Compound	Space group	Case	Functional	Result
SrPdIn2	Cmcm	spin-orbit: if heavy	r2SCAN	electrical resistivity due to phonon scattering at 300 K in the direction of highest conductivity (r²SCAN plus any spin-orbit coupling correction) 16.34 μΩ cm; r2SCAN electrical resistivity anisotropy ratio (max/min, including any SOC correction) 1.73; Ziman resistivity ρe-ph at T = 77 K (r²SCAN plus SOC correction, if any) 4.50 μΩ cm; d ln ρe-ph/dT at T = 300 K (r2SCAN, SOC-corrected where applicable) 0.344 % per K; Drude momentum relaxation time of electrons at 300 K in r2SCAN, with any spin-orbit coupling correction included 11.9 fs; Drude plasma energy at the r2SCAN level, with any correction for the spin-orbit interaction 4.39 eV
MgIn5S8	F-43m	-	r2SCAN	electrical resistivity due to phonon scattering at 300 K in the direction of highest conductivity (r²SCAN plus any spin-orbit coupling correction) 97.12 μΩ cm
Rh6Zn5Ga	C2/m	spin-orbit: if heavy	r2SCAN	electrical resistivity due to phonon scattering at 300 K in the direction of highest conductivity (r²SCAN plus any spin-orbit coupling correction) 4.37 μΩ cm; r2SCAN electrical resistivity anisotropy ratio (max/min, including any SOC correction) 1.07; Ziman resistivity ρe-ph at T = 77 K (r²SCAN plus SOC correction, if any) 0.75 μΩ cm; d ln ρe-ph/dT at T = 300 K (r2SCAN, SOC-corrected where applicable) 0.357 % per K; τ_Drude(300 K) 25.4 fs; unscreened plasma frequency ωp from the r²SCAN functional 6.54 eV
Ba5ScO6	C2/m	-	r2SCAN	electrical resistivity due to phonon scattering at 300 K in the direction of highest conductivity (r²SCAN plus any spin-orbit coupling correction) 42.32 μΩ cm
Y5Al2O2	Imma	-	r2SCAN	electrical resistivity due to phonon scattering at 300 K in the direction of highest conductivity (r²SCAN plus any spin-orbit coupling correction) 86.27 μΩ cm
Sc4TiN5	C2/m	spin-orbit: if heavy	r2SCAN	electrical resistivity due to phonon scattering at 300 K in the direction of highest conductivity (r²SCAN plus any spin-orbit coupling correction) 16.79 μΩ cm; r2SCAN electrical resistivity anisotropy ratio (max/min, including any SOC correction) 1.35; Ziman resistivity ρe-ph at T = 77 K (r²SCAN plus SOC correction, if any) 0.87 μΩ cm; phonon-limited TCR at 300 K 0.501 % per K; Drude momentum relaxation time of electrons at 300 K in r2SCAN, with any spin-orbit coupling correction included 17.2 fs; Drude plasma energy at the r2SCAN level, with any correction for the spin-orbit interaction 3.91 eV
MgSc2S3	Immm	spin-orbit: if heavy	r2SCAN	electrical resistivity due to phonon scattering at 300 K in the direction of highest conductivity (r²SCAN plus any spin-orbit coupling correction) 27.57 μΩ cm; r2SCAN electrical resistivity anisotropy ratio (max/min, including any SOC correction) 3.11; Ziman resistivity ρe-ph at T = 77 K (r²SCAN plus SOC correction, if any) 5.83 μΩ cm; phonon-limited TCR at 300 K 0.367 % per K; Drude momentum relaxation time of electrons at 300 K in r2SCAN, with any spin-orbit coupling correction included 6.4 fs; Drude plasma energy at the r2SCAN level, with any correction for the spin-orbit interaction 4.39 eV
TiMo	Cmmm	-	r2SCAN	electrical resistivity due to phonon scattering at 300 K in the direction of highest conductivity (r²SCAN plus any spin-orbit coupling correction) 18.57 μΩ cm
Sc2ZnGe2	P4/mbm	-	r2SCAN	electrical resistivity due to phonon scattering at 300 K in the direction of highest conductivity (r²SCAN plus any spin-orbit coupling correction) 36.94 μΩ cm
NdAl2Ge2	P-3m1	-	r2SCAN	electrical resistivity due to phonon scattering at 300 K in the direction of highest conductivity (r²SCAN plus any spin-orbit coupling correction) 14.42 μΩ cm
ordered YMg0.5Zn1.5	P-3m1	spin-orbit: if heavy	r2SCAN	electrical resistivity due to phonon scattering at 300 K in the direction of highest conductivity (r²SCAN plus any spin-orbit coupling correction) 33.23 μΩ cm; r2SCAN electrical resistivity anisotropy ratio (max/min, including any SOC correction) 1.03; Ziman resistivity ρe-ph at T = 77 K (r²SCAN plus SOC correction, if any) 6.53 μΩ cm; d ln ρe-ph/dT at T = 300 K (r2SCAN, SOC-corrected where applicable) 0.350 % per K; Drude momentum relaxation time of electrons at 300 K in r2SCAN, with any spin-orbit coupling correction included 6.7 fs; Drude plasma energy at the r2SCAN level, with any correction for the spin-orbit interaction 4.65 eV
Sc5Si3	P63/mcm	-	r2SCAN	electrical resistivity due to phonon scattering at 300 K in the direction of highest conductivity (r²SCAN plus any spin-orbit coupling correction) 88.65 μΩ cm
Rh7Pd	Fm-3m	-	r2SCAN	electrical resistivity due to phonon scattering at 300 K in the direction of highest conductivity (r²SCAN plus any spin-orbit coupling correction) 8.69 μΩ cm
Sc5Ti3N8	R-3m	-	r2SCAN	electrical resistivity due to phonon scattering at 300 K in the direction of highest conductivity (r²SCAN plus any spin-orbit coupling correction) 15.05 μΩ cm
ScSe	P63/mmc	-	r2SCAN	electrical resistivity due to phonon scattering at 300 K in the direction of highest conductivity (r²SCAN plus any spin-orbit coupling correction) 23.27 μΩ cm
ScZr3N4	Pm-3m	-	r2SCAN	electrical resistivity due to phonon scattering at 300 K in the direction of highest conductivity (r²SCAN plus any spin-orbit coupling correction) 12.72 μΩ cm